{"compound": "Zr2Nb", "space_group": "P-3m1", "method": "DFT-r2SCAN", "volume [Å³ per atom]": 21.1}